DFT results

crystal; space group; case; method; remark; result; observed
Fe2Co3NiAl2; Pn-3m; -; r²SCAN; -; calculated E_g 0.00 eV; -
Nb12Al3C8; P63/mcm; -; r²SCAN; -; "density ρ 6.94 g cm⁻³; E_compound − E_competing phases -18 meV/atom; E_coh 7.14 eV atom⁻¹; total density of states (TDOS) at E_F 0.26 per eV per atom"; -
NiPd6Bi4Te4; P3m1, No. 156; -; r²SCAN; -; "density ρ 10.03 g cm⁻³; E_compound − E_competing phases 41 meV/atom; E_coh 3.45 eV atom⁻¹; total density of states (TDOS) at E_F 0.55 per eV per atom"; -
La2NiGeO6; P21/c; -; r2SCAN+U; -; "shear modulus of elasticity 81 GPa; Young's modulus 210 GPa"; -
Hf10Sn2Sb6O; C2, No. 5; without spin polarization; r²SCAN; -; "density ρ 11.45 g cm⁻³; E_coh 5.27 eV atom⁻¹; total density of states (TDOS) at E_F 0.418 per eV per atom"; -
MgZn3Ga2Sb2N8; P1, No. 1; -; r2SCAN+rVV10; -; V/N 12.4 Å³ per atom; -
Pt2GeSi; P21/c; -; r²SCAN; -; V/N 15.8 Å³ per atom; -
Mg2GeSiP4; I-4, No. 82; -; r2SCAN+rVV10; -; B_0 76 GPa; -
ZnPdO3; R-3, No. 148; -; HSE06; -; "calculated direct band gap 3.03 eV; calculated band gap including spin-orbit coupling 2.89 eV; density ρ 6.91 g cm⁻³; E_compound − E_competing phases 73 meV/atom"; -
Ba3AgIO7; Cmcm; -; r²SCAN; -; V/N 16.4 Å³ per atom; -
V2Ga; P4/nmm; -; r²SCAN; -; B_0 119 GPa; -
(001)-oriented ordered OsGe0.25Si0.75 surface; P21, No. 4; -; r²SCAN; may be polar; surface formation energy 2.25 J/m²; -
(0001)-oriented AgZnAl surface; P-3m1, No. 164; -; r²SCAN; -; surface formation energy 0.92 J/m²; -
(120)-oriented La3AlO6 surface; Pnma, No. 62; -; r²SCAN; -; surface formation energy 1.01 J/m²; -
(201)-oriented Ca2Hf3O8 surface; P-1, No. 2; -; RPBE; -; E_ads of H2O (RPBE) -0.75 eV; -
(111)-oriented Cu2NiSiTe4 surface; I-42m, No. 121; -; r²SCAN; -; surface formation energy 0.36 J/m²; -
Nb2O3; P4/mmm; -; r²SCAN; -; "density ρ 5.55 g cm⁻³; E_compound − E_competing phases 124 meV/atom; E_coh 6.74 eV atom⁻¹; total density of states (TDOS) at E_F 0.17 per eV per atom"; -
Ta3C2; P-3m1; -; r²SCAN; -; V/N 12.8 Å³ per atom; -
Ti3CN; P3112, No. 151; -; r²SCAN; -; formation enthalpy -1.32 eV atom⁻¹; -
SrLaScIrSiO3; P4/nmm, No. 129; -; r²SCAN; -; V/N 16.0 Å³ per atom; -
K3AlTe3; P21/c, No. 14; -; r2SCAN+rVV10; -; "shear modulus of elasticity 7 GPa; Young's modulus 19 GPa"; -
rhombohedral perovskite lanthanum aluminate; -; -; G0W0 from r2SCAN; -; calculated G₀W₀ gap 6.01 eV; band gap 5.6 eV (perovskite)
(110)-oriented Hf4Ru7As6 surface; Im-3m, No. 229; -; r²SCAN; -; surface formation energy 1.75 J/m²; -
Ni2In2O7; Imma; -; HSE06; -; calculated direct band gap 2.26 eV; -
PtMoO4; I-4, No. 82; -; r2SCAN+U; -; net magnetization 0.00 Bohr magnetons per atom; -
NaTa7Nb2C9; P2/m; -; r²SCAN; -; "density ρ 11.68 g cm⁻³; E_compound − E_competing phases 99 meV/atom; E_coh 7.82 eV atom⁻¹; total density of states (TDOS) at E_F 0.27 per eV per atom"; -
Mg7Ga8GeSe12S8; P3m1, No. 156; -; HSE06+D3; -; calculated E_g 0.91 eV; -
Ni4VW3O16; C2, No. 5; -; r²SCAN; -; V/N 10.3 Å³ per atom; -
CaGdO2; R-3m, No. 166; -; r²SCAN; -; "density ρ 6.76 g cm⁻³; E_compound − E_competing phases 110 meV/atom; E_coh 5.99 eV atom⁻¹; total density of states (TDOS) at E_F 0.27 per eV per atom"; -
Li8NiMn3O12; P2, No. 3; -; r2SCAN+rVV10; the magnetic order is undecided; net magnetization 0.12 Bohr magnetons per atom; -
Sr7Si21N32; Pm, No. 6; -; HSE06; -; calculated E_g 3.01 eV; -
CsNi30Be16As2; P4/mmm, No. 123; -; r²SCAN; the magnetic order is undecided; net magnetization 0.05 Bohr magnetons per atom; -